Computed values

| Crystal | Space group | System | Functional | Remark | Surface energy γ [J m⁻²] | expt. |
|---|---|---|---|---|---|---|
| Sr3MgGeN4 | Pnna | (101) surface | DFT-r2SCAN | - | 1.20 | - |
| (210) In8Se surface | I4/mmm | - | r²SCAN+rVV10 | - | 0.42 | - |
| (21-31) ZrNiAl-type TbPdAl surface | - | - | DFT-r2SCAN | - | 1.41 | - |
| Ta3NbB | Cmcm | (041) surface | r²SCAN+rVV10 | - | 3.29 | - |
| (031) CaTi2SnO6 surface | Amm2 | - | r²SCAN+rVV10 | - | 1.24 | - |
| (11-20) Th2Zn17-type Y2Co17 surface | - | - | DFT-r2SCAN | - | 2.17 | - |
| (021) Na3SbO4 surface | P2/c | - | r²SCAN+rVV10 | - | 0.95 | - |
| (100) Hg2Cd2ZnSe5 surface | I-4m2 | - | r²SCAN+rVV10 | - | 0.41 | - |
| CrAs | P63/mmc | (20-23) surface | DFT-r2SCAN | - | 1.32 | - |
| (103) LiBiSnTe3 surface | Imm2 | - | r²SCAN+rVV10 | - | 0.34 | - |
| (11-20) α-Si3N4 surface | P31c | - | DFT-r2SCAN | may be polar | 2.71 | Si3N4 (phase not stated): mean surface energy = 1.8 J/m² (powder, clean, not oxidised) |
| AgFeCl5 | C2/c | (110) surface | r²SCAN+rVV10 | perhaps lowered by a distortion | 0.22 | - |